DFT results

- Rh3Cu (P4/mmm, No. 123): TPSS E_form 0.04 eV/atom
- Nb3IrPd2 (P4/mmm): MS0 E_form -0.47 eV/atom
- Sc2SbSe (P-6m2, No. 187): LDA E_form -1.40 eV/atom
- MoPt5 (P-62m): GGA-PBEsol E_form -0.19 eV/atom
- NaCl2F (P4/mmm): LDA E_form -1.49 eV/atom
- Sr3N2 (C2/m): PET-MAD-S 1.6 (machine-learned potential) E_form -0.67 eV/atom; vs observed: Sr3N2 (phase not stated): formation enthalpy = -93.4 kcal/mol (298 K)
- Hg2Zn4TeSSe4 (C2, No. 5): r2SCAN+D4+SOC E_form -0.61 eV/atom
- LaPd2Ag3 (P6/mmm, No. 191): r²SCAN E_form -0.42 eV/atom
- BaCu2GeS3Se (P1, No. 1): vdW-DF-cx (remark: doubtful: it includes the strain energy of another functional's geometry) E_form -0.88 eV/atom
- La2Ir2Cu (Immm, No. 71): PET-OMat-S (machine-learned potential) E_form -0.59 eV/atom
- TaNSe (C2/m, No. 12): HSE E_form -0.75 eV/atom
- Zr2InN (R-3m, No. 166): GGA-PBEsol E_form -1.19 eV/atom
- InGaPAs (Pmm2, No. 25): LDA E_form -0.27 eV/atom
- Zn2SnSiN4 (I-4, No. 82): LDA E_form -0.70 eV/atom
- InGaTe2S (Cm, No. 8): rVV10 E_form -0.35 eV/atom
- Rh2CoNi (C2/m, No. 12): GGA-PBEsol E_form 0.07 eV/atom
- MgNi2Al (P4/mmm): LDA E_form -0.40 eV/atom
- GaAlB2Sb4 (Cm, No. 8): HSE E_form 0.15 eV/atom
- Au4SiP (R-3m, No. 166): r²SCAN E_form 0.15 eV/atom
- Pb3SiGe4 (R3m, No. 160): HSE E_form 0.26 eV/atom
- Al7As4Sb3 (R3m, No. 160): r2SCAN+rVV10 (remark: doubtful: it includes the strain energy of another functional's geometry) E_form -0.40 eV/atom
- Ta8Si3C (P-3m1, No. 164): r²SCAN E_form -0.04 eV/atom
- ZrTiCl6 (Fm-3m, No. 225): SevenNet-l3i5 (machine-learned potential) (remark: not the ground state) E_form -1.63 eV/atom
- CdZnSi2P4 (I-4, No. 82): PET-MAD-S 1.6+D3(BJ) (machine-learned potential) E_form -0.33 eV/atom